DFT results

r2SCAN meta-GGA gives Zr2Pt2SiGe3 (space group Pm) (remark: doubtful: it includes the strain energy of another functional's geometry) a ΔE<sub>mix</sub> vs. Pmn21 ZrPtSi<sub>2</sub> and Pmn21 ZrPtGe<sub>2</sub> of 11.43 meV per atom.